Formula; Symmetry; Case; Functional; Remark; Result
WRu2Ga; No. 123; -; rSCAN; doubtful: it includes the strain energy of another functional's geometry; formation energy -0.23 eV per atom
Ge3Sn2S3Te2; No. 8; -; r²SCAN; doubtful: it includes the strain energy of another functional's geometry; formation energy -0.17 eV per atom
In3Ga2BSb6; No. 156; -; GGA-PBEsol; -; formation energy 0.13 eV per atom
Li2HgSiSe4; I-42m; -; vdW-DF2; -; "orientationally averaged effective hole mass (harmonic average) 1.323 m0; arithmetic mean of the Voigt and Reuss shear moduli 14.49 GPa; E_VRH 37.64 GPa; elastic modulus C11 46.60 GPa; elastic modulus C12 27.20 GPa"
LaSiBi2; No. 123; -; HSE; -; formation energy -0.35 eV per atom
MoIr; No. 62; uniaxially strained by -1% along [001]; r²SCAN; -; "mean density of states in a window of roughly ±0.4 eV centred on E_F 0.746 states/eV per atom; strain-induced change in total energy 2.249 meV atom⁻¹; applied uniaxial stress (σ > 0 for tension) -4.446 GPa"
SnGe3Si6; No. 160; -; MACE-MPA-0 (machine-learned potential); -; formation energy 0.06 eV per atom
Mn5Ga2Ge; No. 119; under biaxial strain of +2% in the (001) plane, other dimensions fixed; HSE; not the ground state; theoretical band gap 0.00 eV